DFT results

- Ag at the Σ5 (001) twist grain boundary in bcc Mo, solute concentration at the boundary of 1 atom/0.99 nm²: RPBE (remark: only its sign in r2SCAN was checked against measurements) solute-induced change in the work of separation per solute atom in the Rice-Wang model, solute staying where cleavage leaves it (negative = embrittling) -1.69 eV